{"formula": "Li₂F", "sg": "P3̄m1", "case": "B incorporated on the F sublattice, 1 in 9", "xc": "SevenNet-0 (machine-learned potential)", "substitution energy [eV]": 7.3}